Task: estimate the r2SCAN result for PtAu3 (C2/m) (biaxial ε_∥ = -1.2%, (001) plane).
Answer: longest Pt–neighbour distance in the first coordination sphere 2.904 Å and ε_⊥ (normal to the (001) plane) 2.057 %

Task: estimate the r2SCAN result for WPt2 (Immm) (under an applied pressure of 8 GPa).
Answer: longest Pt–neighbour distance in the first coordination sphere 2.789 Å and relative volume change -2.375 %

Q: What does r2SCAN give for CaPtPb2O6 (Cmmm) (+3% uniaxial strain parallel to [100])?
A: The longest Pt–neighbour distance in the first coordination sphere is 1.999 Å and the average strain perpendicular to the loading direction is -0.909 %.

Task: estimate the r2SCAN result for MgPt5 (Cmmm) (-0.75% uniaxial strain parallel to [100]).
Answer: longest Pt–neighbour distance in the first coordination sphere 2.883 Å

Task: estimate the r2SCAN result for MoPt2-type VPt2 (Immm) (biaxial ε_∥ = +1%, (001) plane).
Answer: longest Pt–neighbour distance in the first coordination sphere 2.809 Å and ε_⊥ (normal to the (001) plane) -0.855 %

Task: estimate the r2SCAN result for TiPt4Al (Cmmm) (biaxial ε_∥ = +2%, (001) plane).
Answer: longest Pt–neighbour distance in the first coordination sphere 3.086 Å and ε_⊥ (normal to the (001) plane) -2.787 %

Task: estimate the r2SCAN result for Ru2PtNi (Cmmm) (biaxial ε_∥ = +2.4%, (100) plane).
Answer: longest Pt–neighbour distance in the first coordination sphere 2.719 Å and ε_⊥ (normal to the (100) plane) -2.083 %